DFT results

compound; space group; case; theory; remark; E_form [eV atom⁻¹]; lab value
Li2CrCoP2; P-4m2; -; PBE; -; -0.6; -
Fe2MnNiB4; Pm; -; PBE; doubtful: it includes the strain energy of another functional's geometry; -0.3; -
BaSrTiSnO6; I-4; -; SevenNet-l3i5 (machine-learned potential); -; -2.7; -
Cd2HgSeTe2; P3m1; -; SevenNet-0 (machine-learned potential); -; -0.4; -
hafnium dioxide; P3121; -; SevenNet-l3i5+D3(BJ) (machine-learned potential); doubtful; -3.2; HfO2 (monoclinic, P21/c): formation enthalpy = -1145 kJ/mol
NiPt6Ge; P4/mmm; -; PBEsol; -; -0.1; -
NaLiC2; Imm2; -; PBEsol; -; 0.2; -
TaNbW2O8; Pm; -; PBE; doubtful: it includes the strain energy of another functional's geometry; -2.2; -
ordered GaSb0.25P0.75; P-43m; -; PET-OMAD-S (machine-learned potential); -; -0.3; -
MoFe2Al; I4/mmm; -; MACE-MPA-0 (machine-learned potential); doubtful; -0.2; -
AuCdSn2; P-6m2; P-6m2 order with 25% unlike pairs; PET-OMAD-S (machine-learned potential); -; -0.1; -
GaSbSe2Te; R3m; -; PET-OMat-S+D3(BJ) (machine-learned potential); -; -0.3; -
SrPbZrTiO6; I-4; -; SevenNet-l3i5 (machine-learned potential); -; -2.8; -
HfSi4Ge5; Cm; -; PET-OMat-S (machine-learned potential); -; 0.2; -
Zr2NbRu3Si3; Amm2; -; PET-OMat-S (machine-learned potential); -; -0.8; -
PbGeAs2; R3m; -; PBE+D3; doubtful: it includes the strain energy of another functional's geometry; 0.1; -
CoRu2Ni; Cm; -; PBE; doubtful: it includes the strain energy of another functional's geometry; 0.1; -
Sr3SnTi2O9; P4/mmm; -; PBE; -; -2.8; -
WSTe; P-6m2; -; LDA; doubtful: it includes the strain energy of another functional's geometry; -0.5; -
CrVSe4; Imma; -; PBEsol; doubtful: it includes the strain energy of another functional's geometry; -0.5; -
Pb2TiRuO6; P4/mmm; -; PBE; -; -1.6; -
Cd6SSe2Te3; P3m1; -; r2SCAN; -; -0.6; -
Ru2CoPdSi8; R-3m; -; r2SCAN; doubtful: it includes the strain energy of another functional's geometry; -0.3; -
rock-salt tin antimonide; Fm-3m; -; PBE; -; 0.0; -